Calculated properties

When Ca2Mg2HfScGe4 (space group Amm2, orthorhombic) is calculated with DFT (PBE) (remark: doubtful: it includes the strain energy of another functional's geometry), the energy of mixing from CaMgHfGe2 and CaMgScGe2 in the Cmmm structure is -4.935 meV/atom.